Computed values

Ru (space group P6<sub>3</sub>/mmc, No. 194), random substitution of ruthenium by magnesium, c = 6.2/100 per lattice site; DFT (PBEsol); shortest Mg–Mg distance 2.69 Å; closest Mg···Ru contact 2.64 Å; shortest Ru–Ru distance 2.53 Å